First-principles data

Mo(110) with half a monolayer of O adsorbed at three-fold hollows in a (2×1) pattern, surface Mo atom (bonded to 2 O and 10 Mo, and to O of the adsorbate; 1.1 Å below the adsorbate-free surface's top heavy atom; one of 2 alike) beside reacted H2O2 (split into 2 × OH (on Mo)), adsorbed at an areal density of 0.89/nm²; r2SCAN+rVV10 (remark: other products may be lower); minimum bond distance r$_{min}$(Mo–O) 2.04 angstrom; d$_{max}$(Mo–O) 2.07 angstrom; shortest Mo–Mo bond length 2.69 angstrom; longest Mo–Mo bond length 3.17 angstrom; substrate–adsorbate bond distance d(Mo–O) 2.22 angstrom